First-principles data

Compound; System; Method; Remark; ¹⁷O C_Q [MHz]
a-InGaZnO (In:Ga:Zn = 1:3:2); O atom (bonded to 2 Ga and 1 Zn at 1.85 to 2.03 Å), pristine, quenched model 7; r2SCAN with semicore states; "such values missed their lab check; a learned potential made the glass; the sign means little, as η is near 1"; 5.00